* boundary diffusion of Cl in fcc Cu along the Σ11 (332)[1-10] symmetric tilt boundary: RPBE (remark: the same calculation in r2SCAN missed its lab check) E(substitutional Cl) − E(most stable Cl state there) 0.00 eV, ΔE(Cl_Cu–V_Cu) vs. the lowest-energy Cl configuration there 0.11 eV, energy of the Cl interstitial/interstitialcy relative to the lowest-energy Cl configuration there 0.55 eV
* Cl diffusion along the Σ19 (116)[1-10] symmetric tilt grain boundary in bcc Mo: PBEsol (remark: the same calculation in r2SCAN missed its lab check) E(substitutional Cl) − E(most stable Cl state there) 1.00 eV, energy of the Cl interstitial/interstitialcy relative to the lowest-energy Cl configuration there 0.00 eV
* Cl diffusion along the coincidence interface of Cu(111) with N-terminated wurtzite AlN(000-1), matched at 13:9 surface cells, rotated by 13.9°, AlN strained by -2.2% and -2.2%: RPBE (remark: the same calculation in r2SCAN missed its lab check; an idealized interface; the cell's two interfaces act on each other across the thin layer) E(substitutional Cl) − E(most stable Cl state there) 0.13 eV, ΔE(Cl_Cu–V_Cu) vs. the lowest-energy Cl configuration there 0.11 eV, energy of the Cl interstitial/interstitialcy relative to the lowest-energy Cl configuration there 0.00 eV
* bulk diffusion of Cl in fcc Rh: r2SCAN (remark: this method missed its lab check) E(substitutional Cl) − E(most stable Cl state there) 0.00 eV, ΔE(Cl_Rh–V_Rh) vs. the lowest-energy Cl configuration there 0.44 eV, energy of the Cl interstitial/interstitialcy relative to the lowest-energy Cl configuration there 2.51 eV